First-principles data

## ordered ThPbI0.5Br5.5 (No. 1)
revM06 results
remark: doubtful: it includes the strain energy of another functional's geometry
mixing enthalpy with respect to P-31c ThPbI6 and P-31c ThPbBr6: 1.892 meV/atom